compound, space group, system, experiment, method, computed band gap [eV]
monoclinic Y2AgRbF8, P2/m, "SL with (m, n) = (1, 1)", -, GGA-PBEsol, 2.9
rhombohedral ordered Al0.5In0.5N, R-3m, -, "Al0.5In0.5N (alloy, wurtzite, P63mc): optical gap 2.56 eV (film, sputtered on sapphire, degenerate n-type 10^20-10^21 cm-3, Burstein-Moss shifted)", HSEsol, 2.8
tetragonal VHfO4, P-421m, "SL with (m, n) = (2, 2)", -, GGA-PBEsol, 0.0
tetragonal InHgScC2, P-4m2, -, -, HSE, 0.7